Computed values

With DFT (r2SCAN), we obtain for Fe4Mo (I4/m) (remark: doubtful) a density of states within about 0.4 eV of the Fermi level of 0.559 states/eV per atom, a spin polarisation near the Fermi level of 1.09 % and a largest spin moment on one atom of 2.446 μB.